Computed values

## Si(111):H with one H on every top-layer Si atom, after uptake of 2.6 HF per nm², removal of one surface atom as SiF2(g), 1.15 nm² cell
r2SCAN+rVV10 results
remark: not checked against measurements; a rebuilt layer, which a real surface needn't reach; an upper bound
removal energy at the easiest site found, with any ligands taken from the surface: 2.23 eV

## Al(110) slab, initially bare, with S surface coverage of 1.1 atoms per square nanometre, removal of one surface atom as Al(g), 0.90 nm² cell
RPBE//r2SCAN+rVV10 results
remark: not checked against measurements; an upper bound
removal energy at the easiest site found, with any ligands taken from the surface: 3.50 eV

## initially clean, siloxane-terminated α-quartz SiO2(0001) surface after adsorption of 4.9 HBr molecules per nm², removal of one surface atom as H2O(g), 1.44 nm² cell
RPBE//r2SCAN+rVV10 results
remark: not checked against measurements; a rebuilt layer, which a real surface needn't reach; an upper bound
removal energy at the easiest site found, with any ligands taken from the surface: 0.27 eV

## initially clean α-Al2O3(0001) slab in which 7.3 oxygen atoms per nm² have each been exchanged for 2 F, removal of one surface atom as AlF3(g), 1.37 nm² cell
rev-vdW-DF2//r2SCAN+rVV10 results
remark: not checked against measurements; a rebuilt layer, which a real surface needn't reach; an upper bound
removal energy at the easiest site found, with any ligands taken from the surface: 3.13 eV

## initially unpassivated NiAl(110) with oxygen adsorbed to an areal density of 8.7 atoms/nm², removal of one surface atom as Ni(g), 0.92 nm² cell
rev-vdW-DF2//r2SCAN+rVV10 results
remark: not checked against measurements; a rebuilt layer, which a real surface needn't reach; an upper bound; r2SCAN+rVV10's magnetism here may be an artefact
removal energy at the easiest site found, with any ligands taken from the surface: 4.57 eV

## initially bare Mo(110), after adsorbing 10.7 F per nm², removal of one surface atom as MoF4(g), 0.84 nm² cell
RPBE//r2SCAN+rVV10 results
remark: not checked against measurements; an upper bound
removal energy at the easiest site found, with any ligands taken from the surface: 4.23 eV

## 2×1-reconstructed Si0.5Ge0.5(100) surface, one H per dimer atom, after 6.5 H per square nanometre are replaced by Br, removal of one surface atom as GeBr(g), 1.23 nm² cell
rev-vdW-DF2//r2SCAN+rVV10 results
remark: not checked against measurements; an upper bound; one random arrangement of the alloy
removal energy at the easiest site found, with any ligands taken from the surface: 4.43 eV

## initially clean (10-10) facet of wurtzite-phase ZnO with HF adsorbed to an areal density of 1.5 × 10¹⁴ cm⁻², removal of one surface atom as H2O(g), 1.34 nm² cell
RPBE//r2SCAN+rVV10 results
remark: not checked against measurements; an upper bound
removal energy at the easiest site found, with any ligands taken from the surface: 1.42 eV